Calculated properties

Task: estimate the ωB97M-V//r2SCAN+rVV10 result for the reaction O-Hf(C5H5)(NMe2)2* + H → O-Hf(C5H5)(NMe2)* + HNMe2 (ligand's removal by a hydrogen atom; following O-H* + HfCp(NMe2)3 → O-Hf(C5H5)(NMe2)2* + HNMe2; the grafted Hf is bonded to one O of the surface) on α-cristobalite SiO2(101) with 4.9 single silanols per nm² (1.63 nm² cell) (remark: not checked against measurements; other bonds change too).
Answer: reverse barrier (from the adsorbed products) 1.47 eV and overall barrier (largest rise from any state to a later one, desorption included) 1.19 eV

Q: What does RPBE//r2SCAN+rVV10 give for the reaction Ge2H6(g) → GeH3* + GeH3* (dissociative adsorption) at two neighbouring rebonded atoms at a step's foot (bare Si and bare Si) on otherwise H-terminated Si(001)-(2×1) with rebonded SB steps (periodic surface cell, 4.73 nm²) (remark: r2SCAN+rVV10 missed its lab check on barriers; other bonds change too; the product isn't quite the equation's)?
A: The reverse barrier is 1.38 eV.

Q: What does r2SCAN+rVV10 give for an O vacancy near the interface of Si4O5N2 on Si(001) (4.7 Å into the amorphous Si4O5N2 from interface 1, total charge 0, reaction: among the atoms of Si-Si + a free H atom, a step that forms Si-H) (remark: one path at one site in one model; a more direct path may be much lower; a doubtful saddle; no saddle lies above both ends; more than one step, with one saddle converged; not checked against measurements)?
A: The reverse barrier is 2.95 eV.

Q: What does LC-ωPBE give for a Si dangling bond with three C back bonds near the interface of SiO2 on 4H-SiC{0001} polar faces (0.8 Å into the 4H-SiC from interface 1, the Si face, (0001), of 4H-SiC against SiO2, total charge 0, reaction: Si• + HCl → Si-Cl + H) (remark: one path at one site in one model; the released atom ends up bonded, not free; an end point may not be fully relaxed; not checked against measurements)?
A: The reverse barrier is 2.87 eV.

Q: What does HSE06-D3(BJ)//r2SCAN+rVV10 give for the etch step (*Si)GeH3 + *Si-H → *Si + *Si + GeH4(g) (GeH4 leaving, with a neighbour's H; once the site has reacted with 2 H2) on (2×1)-reconstructed Si0.5Ge0.5(100) surface with each dimer atom terminated by one hydrogen atom (reacting Ge initially has nearest neighbors H at 1.53, 1.53 and 1.54 Å and Si at 2.39 Å and loses its bond to the one at 2.39 Å, 1.22 nm² cell) (remark: r2SCAN+rVV10 missed its lab check on barriers; may include the relief of strain in an etched pit; one random arrangement of the alloy)?
A: The reverse barrier (from the adsorbed products) is 0.39 eV.

Q: What does HSE06-D3(BJ)//r2SCAN+rVV10 give for the etch step (*N)2SiF2 + HCOOH(g) → (*N)SiF2(OCHO) + *NH (HCOOH breaking the Si-N back bond; once the site has reacted with 1 HF; the site also has a dative bond to *NH2) on (0001) face of beta-Si3N4 carrying 6.0 NH2 and 6.0 NH groups per square nanometer (supercell cross-section 1.50 nm²) (remark: r2SCAN+rVV10 missed its lab check on barriers; other bonds change too)?
A: The reverse barrier is 3.16 eV.

Task: estimate the hybrid DFT (HSE06) result for an unsaturated bond on a Si atom bonded to three O atoms, close to the interface of SiO2 on Si0.75Ge0.25(001) strained to match Si (3.6 Å into the amorphous SiO2 from interface 2, total charge 0, reaction: Si• + H2 → Si-H + H) (remark: one path at one site in one model; the products have a lower arrangement; this method missed its lab check).
Answer: reverse barrier 0.16 eV and reaction energy (final less initial state) 0.31 eV

Task: estimate the RPBE result for a Si dangling bond (backed by three O) near the interface of SiO2 on Si(001) (model 2) (2.6 Å into the amorphous SiO2 from interface 1, total charge 0, reaction: Si• + H2 → Si-H + H) (remark: one path at one site in one model; the products have a lower arrangement; the same calculation in HSE06 missed its lab check).
Answer: reverse barrier 0.14 eV

Q: What does DFT (r2SCAN) give for regular O atom near the a-HfO2/a-InGaZnO4 interface (1.8 Å into the amorphous HfO2 from interface 2, total charge +1, reaction: O-H → H on another O, sought towards the channel's middle) (remark: one path at one site in one model; the products have a lower arrangement; not checked against measurements)?
A: The reverse barrier is 0.12 eV and the reaction energy (final less initial state) is 0.74 eV.

Q: What does hybrid DFT (HSE06) give for Si dangling bond with two Si and one O back bonds near the interface of Si(001) with a HfO2/SiO2 stack (0.6 Å into the Si from interface 1, the upper (001) face of Si against SiO2, total charge 0, reaction: Si-H + HCl → Si-Cl + H2) (remark: one path at one site in one model; the products have a lower arrangement; not checked against measurements)?
A: The reverse barrier is 1.81 eV and the reaction energy (final less initial state) is 0.78 eV.

Q: What does hybrid DFT (HSE06) give for a regular O atom near the interface of amorphous Al2O3 on amorphous InGaZnO4 (3.2 Å into the amorphous Al2O3 from interface 1, total charge +1, reaction: O-H → H on another O, sought towards the channel's middle) (remark: one path at one site in one model; the products have a lower arrangement; not checked against measurements)?
A: The reverse barrier is 0.73 eV and the reaction energy (final less initial state) is 0.08 eV.

Task: estimate the hybrid DFT (HSE06) result for an O vacancy near the interface of amorphous Al2O3 on ZnO(11-20) (5.3 Å into the amorphous Al2O3 from interface 1, total charge +1, reaction: H in the O vacancy → the vacancy + H on a nearby anion) (remark: one path at one site in one model; the products have a lower arrangement; not checked against measurements).
Answer: reverse barrier 1.26 eV and reaction energy (final less initial state) 1.72 eV

Q: What does hybrid DFT (HSE06) give for a regular Si-O bond near the interface of HfO2/SiO2 on Si0.75Ge0.25(001) strained to Si (0.5 Å into the amorphous SiO2 from interface 1, the upper (001) face of Si0.75Ge0.25 against SiO2, total charge 0, reaction: Si-O + H2O → Si-OH + H-O) (remark: one path at one site in one model; may include a change elsewhere in the stack; the end differs between HSE06 and r2SCAN; not checked against measurements)?
A: The reverse barrier is 1.00 eV and the reaction energy (final less initial state) is 1.71 eV.

Q: What does r2SCAN+rVV10 give for an O vacancy near the interface of orthorhombic Hf0.5Zr0.5O2(100) on amorphous Al2O3 (0.0 Å into the amorphous Al2O3 from interface 1, total charge 0, reaction: among the atoms of the O vacancy + H2, a step that breaks Al-H and Al-H and forms Zr-H and Hf-H) (remark: one path at one site in one model; a more direct path may be much lower; a higher saddle may be missing; more than one step, with one saddle converged; the products have a lower arrangement; not checked against measurements)?
A: The reverse barrier is 0.92 eV.

Q: What does hybrid DFT (HSE06) give for an O vacancy near the interface of amorphous Al2O3 on bixbyite In2O3(001) (0.0 Å into the bixbyite In2O3 from interface 1, total charge +1, reaction: H in the O vacancy → the vacancy + H on a nearby anion) (remark: one path at one site in one model; the products have a lower arrangement; not checked against measurements)?
A: The reverse barrier is 1.19 eV and the reaction energy (final less initial state) is 0.75 eV.

Task: estimate the HISS result for Ge dangling bond back-bonded to two Ge and one O near the GeO2/Ge(001) interface (0.9 Å into the Ge from interface 1, total charge +1, reaction: Ge-H + H on an anion → bare Ge + H2) (remark: one path at one site in one model; not checked against measurements).
Answer: reverse barrier 0.17 eV